Computed values

We ran ωB97M-V//r2SCAN+rVV10 on aniline adsorbed on Ge(111), with one Cl on each top Ge atom (coverage 0.80 per nm², intact) (remark: not checked against measurements) and found that its adsorption energy E_ads (negative = exothermic) is -0.40 eV.
We ran RPBE//rev-vdW-DF2 on F adatom on the Ir(211) surface with an initial F areal density of 12.8 nm⁻² (supercell area of 1.09 nm²) (remark: the same calculation in rev-vdW-DF2 missed its lab check on clean surfaces) and found that its E_ads (negative if bound) is -3.15 eV and its E_ads − E_ads(clean surface), positive if weaker is 0.64 eV.
We ran rev-vdW-DF2 on CHCCCH(ads) on RuAl(110) with Al/Ru termination (remark: this method missed its lab check) and found that its E_ads (negative if bound) is -4.14 eV and its formation energy (reference species: CH4(g), H2(g)) is 4.71 eV.
We ran RPBE//rev-vdW-DF2 on MoOCl3 adsorbed on Si-terminated Mo3Si(110) precovered with 17.7 Si per nm² (1.35 nm² cell) (remark: the same calculation in rev-vdW-DF2 missed its lab check on clean surfaces; the surface itself rearranges; an adsorbed state may be short-lived; the search may have missed a lower arrangement of the layer) and found that its E_ads (negative if bound) is -1.13 eV and its E_ads − E_ads(clean surface), positive if weaker is 0.07 eV.
When EtSH adsorbed on AlN(10-10), with one OH on each top Al and one H on each top N (coverage 1.08 per nm², intact) is calculated with HSE06-D3//r2SCAN+rVV10 (remark: not checked against measurements; the surface is metastable, as it has a lower form), the adsorption energy E_ads (negative = exothermic) is -0.51 eV.
When N2H4 adsorbate on a clean wurtzite ZnO(10-10) slab (adsorbed as the whole molecule, 0.75 per square nanometre) is calculated with HSE06-D3//r2SCAN+rVV10, the adsorption energy E_ads (negative = exothermic) is -1.85 eV.
When clean monoclinic HfO2(-111) substrate after NH adsorption (adsorbed as the whole molecule, 0.76 per square nanometre) is calculated with r2SCAN+rVV10 (remark: not checked against measurements), the adsorption energy E_ads (negative = exothermic) is -2.38 eV.
We ran optB88-vdW//rev-vdW-DF2 on Cu(hfac)(cod) adsorbed on Al/Cu-terminated η2-CuAl(001) (axes b < c < a) (cod: 1,5-cyclooctadiene, hfac: hexafluoroacetylacetonate) (remark: the same calculation in rev-vdW-DF2 missed its lab check; an adsorbed state has a lower form, perhaps behind a barrier; some starts fell apart, so it may be short-lived) and found that its E_ads (negative if bound) is -3.63 eV and its ΔE_form, energy zero set by solid Cu and CH4, H2O, HF and H2 gases is 13.93 eV.
We ran RPBE-D3//r2SCAN+rVV10 on SiH(NMe2)3 adsorbed on bare hexagonal La2O3(0001) (adsorbed as the whole molecule, 0.83 per square nanometre) (remark: not checked against measurements) and found that its adsorption energy E_ads (negative = exothermic) is -0.91 eV.
We ran optB88-vdW//rev-vdW-DF2 on Rh(acac)(CO)2* on Rh(211) with 4.5 Si per nm² preadsorbed (1.78 nm² cell, acac: acetylacetonate) (remark: the same calculation in rev-vdW-DF2 missed its lab check on clean surfaces) and found that its E_ads (negative if bound) is -3.44 eV.
We ran r2SCAN+rVV10//rev-vdW-DF2 on SiH3Cl on Co/Si-terminated CoSi(100) with 8.5 preadsorbed Cl atoms/nm² (supercell area of 1.17 nm²) (remark: the same calculation in rev-vdW-DF2 missed its lab check on clean surfaces; the surface itself rearranges; an adsorbed state may be short-lived; the slab's lower magnetic state isn't used) and found that its E_ads (negative if bound) is -0.28 eV.
We ran rev-vdW-DF2 on Ru(MeCp)2 adsorbed on Ru(0001) precovered with 7.5 O per nm² (supercell area of 1.59 nm²) (remark: this method missed its lab check on clean surfaces) and found that its E_ads (negative if bound) is -1.38 eV and its E_ads − E_ads(clean surface), positive if weaker is -0.08 eV.
We ran ωB97M-V//r2SCAN+rVV10 on SiMe3(NMe2) adsorbed on fluorinated anatase TiO2(001), with 4.7 terminal F per nm² (adsorbed as the whole molecule, 0.78 per square nanometre) (remark: not checked against measurements; the real surface's reconstruction is left out) and found that its adsorption energy E_ads (negative = exothermic) is -1.39 eV.
When AlI3 adsorbed on Al-terminated Al3Ta(110) precovered with 17.9 Ta per nm² (1.4 nm² cell) is calculated with RPBE//rev-vdW-DF2 (remark: the same calculation in rev-vdW-DF2 missed its lab check on clean surfaces; an adsorbed state may be short-lived; it may split as it lands), the E_ads (negative if bound) is -3.16 eV and the E_ads − E_ads(clean surface), positive if weaker is -1.59 eV.
We ran rev-vdW-DF2 on HCOOH adsorbed on the clean Ni(111) surface (adsorbed as the whole molecule, 1.20 per square nanometre) (remark: the same calculation in r2SCAN+rVV10 missed its lab check) and found that its adsorption energy E_ads (negative = exothermic) is -0.67 eV.
We ran rev-vdW-DF2 on CH3 adsorbed on Mo(110) precovered with 3.6 PF3 per nm² (1.12 nm² cell) (remark: this method missed its lab check on clean surfaces) and found that its E_ads (negative if bound) is -2.76 eV and its E_ads − E_ads(clean surface), positive if weaker is -0.08 eV.
When RuCp2 adsorbed on α-quartz SiO2(0001) with 9.7 F per nm² (adsorbed as the whole molecule, 0.70 per square nanometre) is calculated with r2SCAN+rVV10 (remark: not checked against measurements), the adsorption energy E_ads (negative = exothermic) is -0.38 eV.
We ran rev-vdW-DF2//r2SCAN+rVV10 on RuO4 adsorbed on Si(111), with one Cl on each top Si atom (coverage 0.87 per nm², intact) (remark: not checked against measurements; at best metastable, as a reacted form is lower in r2SCAN+rVV10) and found that its adsorption energy E_ads (negative = exothermic) is -0.20 eV.
We ran optB88-vdW//rev-vdW-DF2 on SiH4 adsorbed on Si-terminated NbSi2(10-12) precovered with 5.2 I per nm² (supercell area of 1.53 nm²) (remark: the same calculation in rev-vdW-DF2 missed its lab check on clean surfaces; the layer rearranges into a higher form than its reference, and a lower one may exist) and found that its E_ads (negative if bound) is -0.28 eV.
When atomic Cl adsorbed on Si-terminated NiSi2(111) precovered with 13.0 Si per nm² (1.15 nm² cell) is calculated with rev-vdW-DF2 (remark: this method missed its lab check on clean surfaces), the E_ads (negative if bound) is -3.55 eV and the E_ads − E_ads(clean surface), positive if weaker is 0.02 eV.
When MoO2Cl2 on GaAs(100)(2×2) terminated by As dimers carrying one H per dimer (adsorbed as the whole molecule, 0.78 per square nanometre) is calculated with rev-vdW-DF2//r2SCAN+rVV10 (remark: not checked against measurements), the adsorption energy E_ads (negative = exothermic) is -0.66 eV.
We ran RPBE-D3//r2SCAN+rVV10 on WF6 on m-ZrO2(-111) bearing 2.3 singly coordinated OH, 2.3 bridging OH and 2.3 molecular H2O per nm² (adsorbed as the whole molecule, 0.75 per square nanometre) (remark: not checked against measurements; partly dissociated, with a bond stretched by over 18%; a bond of the surface opens) and found that its adsorption energy E_ads (negative = exothermic) is -1.38 eV.
We ran optB88-vdW//rev-vdW-DF2 on SiHCl3/acac-covered CoSi2(111) (Si-terminated, 3.4 acac/nm²) (1.49 nm² cell, acac: acetylacetonate) (remark: the same calculation in rev-vdW-DF2 missed its lab check on clean surfaces; the layer rearranges into a lower form than its reference; the layer has a lower arrangement that the search missed) and found that its E_ads (negative if bound) is -0.47 eV.
We ran rev-vdW-DF2 on H2 adsorbed on Al/Ir-terminated IrAl(110) precovered with 2.9 N(CH3)2 per nm² (1.02 nm² cell) (remark: this method missed its lab check on clean surfaces) and found that its E_ads (negative if bound) is -0.08 eV.